Simulation summary

With optB86b-vdW, we obtain for a 5-layer stack of MoS2 in AbA BaB CbC BaB AbA stacking (sites lettered from the bottom, anions in capitals) (remark: not checked against measurements) a lattice constant (fixed at the monolayer value) of 3.161 angstrom, a binding energy per pair of adjacent layers of 25.29 meV Å⁻², an electrostatic potential step Δφ across the slab (vacuum above minus below) of 0.0 mV and a 2D electric polarization along the upward surface normal of 0.000 pC/m.
Calculations on a 3-layer stack of GaSe in AbbA BccB CbbC stacking (sites lettered from the bottom, anions in capitals) with optB86b-vdW (remark: not checked against measurements) yield a lattice constant (fixed at the monolayer value) of 3.773 angstrom, a binding energy per pair of adjacent layers of 18.63 meV Å⁻², an electrostatic potential step Δφ across the slab (vacuum above minus below) of -24.2 mV and a 2D electric polarization along the upward surface normal of -0.214 pC/m.
Calculations on a 5-layer stack of WS2 in AbA BaB CbC BcB CbC stacking (sites lettered from the bottom, anions in capitals) with LDA (remark: not checked against measurements) yield a lattice constant (fixed at the monolayer value) of 3.131 angstrom, an electrostatic potential step Δφ across the slab (vacuum above minus below) of 79.0 mV and a 2D electric polarization along the upward surface normal of 0.699 pC/m.
Calculations on a parallel bilayer of BN sliding from Ab Bc to Ab Ca stacking (at -2% biaxial strain, sites lettered from the bottom, anions in capitals) with rev-vdW-DF2 (remark: not checked against measurements) yield a lattice constant (fixed at the monolayer value under this strain) of 2.459 angstrom, a change in electrostatic potential difference across the slab (vacuum above minus vacuum below) of -242.3 mV, a switchable 2D polarization (half the absolute change in out-of-plane dipole moment per unit area) of 1.072 pC/m, a 2D elastic coefficient C11 for an individual layer of 328.9 N/m and a 2D elastic coefficient C12 for an individual layer of 90.1 N/m.
With rev-vdW-DF2, we obtain for a two-layer stack of PtSe2 over GaSe in parallel orientation with interlayer slip from AbbA BcA to AbbA CaB (sites lettered from the bottom, anions in capitals, strained to a common lattice) (remark: not checked against measurements) a lattice constant of 3.747 angstrom, a change in electrostatic potential difference across the slab (vacuum above minus vacuum below) of 125.4 mV and a switchable 2D polarization (half the absolute change in out-of-plane dipole moment per unit area) of 0.555 pC/m.
With LDA, we obtain for antiparallel BL HfSe2 in the AbC AcB → AbC BaC sliding transition (under a vertical pressure of 2 GPa, sites lettered from the bottom, anions in capitals) (remark: not checked against measurements) a lattice constant (fixed at the monolayer value) of 3.674 angstrom, a change in electrostatic potential difference across the slab (vacuum above minus vacuum below) of -259.1 mV, a switchable 2D polarization (half the absolute change in out-of-plane dipole moment per unit area) of 1.147 pC/m, a sliding activation barrier Ea of 24.03 meV per unit cell, a sliding energy barrier per unit area of 2.055 meV Å⁻² and a max. interlayer shear stress of 487 MPa.
With optB86b-vdW, we obtain for bilayer α-In2Se3 (tetrahedral sides facing away from each other) sliding from AbBcA BaCcB to AbBcA CbAaC stacking (sites lettered from the bottom, anions in capitals) (remark: not checked against measurements; a layer's own planes slip at some shifts, so it may keep its form only by symmetry) a lattice constant (fixed at the monolayer value) of 4.047 angstrom, a change in electrostatic potential difference across the slab (vacuum above minus vacuum below) of -61.1 mV and a switchable 2D polarization (half the absolute change in out-of-plane dipole moment per unit area) of 0.270 pC/m.
Calculations on a 5-layer stack of WSe2 in AbA CaC AcA BaB AbA stacking (sites lettered from the bottom, anions in capitals) with r2SCAN+rVV10 yield a lattice constant (fixed at the monolayer value) of 3.303 angstrom.
Calculations on a parallel bilayer of SnSe2 sliding from AbC AbC to AbC BcA stacking (sites lettered from the bottom, anions in capitals) with LDA (remark: not checked against measurements) yield a lattice constant (fixed at the monolayer value) of 3.771 angstrom, a sliding barrier (out of AbC AbC stacking) of 53.97 meV per unit cell, a sliding barrier per area (out of AbC AbC stacking) of 4.382 meV/Å², a sliding barrier (out of AbC BcA stacking) of 3.62 meV per unit cell and a peak interlayer shear stress (out of AbC AbC stacking) of 734 MPa.
With LDA, we obtain for a parallel GaS bilayer along the AbbA BccB → AbbA CaaC sliding path (sites lettered from the bottom, anions in capitals) (remark: not checked against measurements) a lattice constant (fixed at the monolayer value) of 3.532 angstrom, a change in electrostatic potential difference across the slab (vacuum above minus vacuum below) of 46.7 mV, a switchable 2D polarization (half the absolute change in out-of-plane dipole moment per unit area) of 0.207 pC/m, a sliding activation barrier Ea of 13.30 meV per unit cell, a sliding energy barrier per unit area of 1.230 meV Å⁻² and a max. interlayer shear stress of 308 MPa.
With r2SCAN+rVV10, we obtain for a 4-layer stack of InSe in AbbA BccB CbbC BaaB stacking (sites lettered from the bottom, anions in capitals) a lattice constant (fixed at the monolayer value) of 4.005 angstrom.
Calculations on an antiparallel bilayer of MgCl2 on H-MoTe2 sliding from AbA BaC to AbA CbA stacking (sites lettered from the bottom, anions in capitals, strained to a common lattice) with r2SCAN+rVV10 (remark: not checked against measurements) yield a lattice constant of 3.562 angstrom, a biaxial strain of the H-MoTe2 layer of 0.72 %, an isotropic in-plane strain imposed on the MgCl2 layer of -1.41 %, a change in electrostatic potential difference across the slab (vacuum above minus vacuum below) of 23.1 mV, a switchable 2D polarization (half the absolute change in out-of-plane dipole moment per unit area) of 0.102 pC/m and a binding energy between AbA BaC-stacked layers of 14.11 meV Å⁻².
Calculations on a 5-layer-thick MoSe2 nanosheet stacked in the order AbA, CaC, AbA, CaC, AbA (sites lettered from the bottom, anions in capitals) with r2SCAN+rVV10 yield a lattice constant (fixed at the monolayer value) of 3.302 angstrom, an electrostatic potential step Δφ across the slab (vacuum above minus below) of 0.0 mV and a 2D electric polarization along the upward surface normal of 0.000 pC/m.
Calculations on a parallel bilayer van der Waals heterostructure of SnS2 on HfS2 undergoing interlayer sliding from AbC AbC to AbC BcA (sites lettered from the bottom, anions in capitals, strained to a common lattice) with optB86b-vdW (remark: not checked against measurements) yield a lattice constant of 3.640 angstrom, a change in electrostatic potential difference across the slab (vacuum above minus vacuum below) of -26.4 mV and a switchable 2D polarization (half the absolute change in out-of-plane dipole moment per unit area) of 0.117 pC/m.
Calculations on an antiparallel bilayer of CdBr2 on InSe sliding from AbbA BaC to AbbA CbA stacking (sites lettered from the bottom, anions in capitals, strained to a common lattice) with r2SCAN+rVV10 (remark: not checked against measurements) yield a lattice constant of 3.991 angstrom, an isotropic in-plane strain imposed on the InSe layer of -0.35 %, an isotropic in-plane strain imposed on the CdBr2 layer of 0.64 %, a change in electrostatic potential difference across the slab (vacuum above minus vacuum below) of 12.9 mV, a switchable 2D polarization (half the absolute change in out-of-plane dipole moment per unit area) of 0.057 pC/m and an interlayer binding energy (in AbbA BaC stacking) of 12.98 meV/Å².
Calculations on a bilayer of H-WSTe (Te-W-S from the bottom) on WSe2 sliding from AbA BaB to AbA CbC stacking (sites lettered from the bottom, anions in capitals, strained to a common lattice) with optB86b-vdW (remark: not checked against measurements) yield a lattice constant of 3.320 angstrom, a change in electrostatic potential difference across the slab (vacuum above minus vacuum below) of 23.4 mV and a switchable 2D polarization (half the absolute change in out-of-plane dipole moment per unit area) of 0.103 pC/m.